Calculated properties

- the aqueous cleavage of the Si-Si bond of Si(SiH3)2F-SiH3 (a cluster model of silicon) by OH⁻, 3 further explicit waters, etchant at 1 mol/L, associative path: r2SCAN-D4/SMD//B3LYP-D4 (remark: this method missed its lab check) ΔGRC relative to isolated reactants (T = 25 °C) 19.1 kJ mol⁻¹, ΔG of the first intermediate (adduct) vs. separated reactants at 25 °C -6.4 kJ mol⁻¹, G(INT2) − G(separated reactants) at 25 °C (bond broken, new group on the center) 7.5 kJ mol⁻¹, ΔG(separated reactants → H-transfer TS3) at 25 °C 4.8 kJ mol⁻¹, product-complex free energy at 25 °C, referenced to the free reactants -99.5 kJ mol⁻¹
- the aqueous cleavage of the Si-Si bond of SiH(GeH3)2-SiH3 (a cluster model of SiGe) by water, 3 further explicit waters, in pure water, direct path with no adduct: ωB97M-V/SMD//B3LYP-D4 (remark: this method missed its lab check) ΔGRC relative to isolated reactants (T = 25 °C) 19.9 kJ mol⁻¹, ΔG‡ relative to separated reactants at 25 °C (TS1: Si–O forming, Si–Si breaking, H transfer) 148.3 kJ mol⁻¹, Gibbs free energy of the intermediate (bond cleaved, new group on the central atom) relative to the separated reactants at 25 °C 130.8 kJ mol⁻¹, product-complex free energy at 25 °C, referenced to the free reactants -39.0 kJ mol⁻¹
- the aqueous cleavage of the Ge-F bond of Ge(OH)3-F by H3PO4, 3 further explicit waters, etchant at 1 mol/L, associative path: LC-ωPBE-D3(BJ)/SMD//B3LYP-D4 (remark: this method missed its lab check) ΔGRC relative to isolated reactants (T = 25 °C) 18.5 kJ mol⁻¹, Gibbs free energy of the first transition state (Ge-O bond formation and 2 H transfers) relative to the separated reactants at 25 °C 33.0 kJ mol⁻¹, free energy of the adduct intermediate relative to the isolated reactants at 25 °C 1.5 kJ mol⁻¹, free energy of the second transition state (Ge–F bond breaking and hydrogen transfer) with respect to the isolated reactants at 25 °C 38.4 kJ mol⁻¹, product-complex free energy at 25 °C, referenced to the free reactants 28.1 kJ mol⁻¹
- the aqueous cleavage of the Si-N bond of SiF3-N(SiH3)2 (a cluster model of silicon nitride) by H2F3⁻, 3 further explicit waters, etchant at 1 mol/L, associative path: LC-ωPBE-D3(BJ)/SMD//B3LYP-D4 (remark: this method missed its lab check) ΔGRC relative to isolated reactants (T = 25 °C) 35.1 kJ mol⁻¹, ΔG_TS1 relative to the sum of the isolated reactants (Si–F bond making, T = 25 °C) 36.6 kJ mol⁻¹, ΔG of the first intermediate (adduct) vs. separated reactants at 25 °C -12.2 kJ mol⁻¹, free energy of the second transition state (Si–F bond formation and hydrogen transfer) with respect to the isolated reactants at 25 °C 18.1 kJ mol⁻¹, G(INT2, adduct) − G(separated reactants) at 25 °C -1.0 kJ mol⁻¹, TS3 Gibbs energy vs. free reactants (3 H transfers, 25 °C) 10.6 kJ mol⁻¹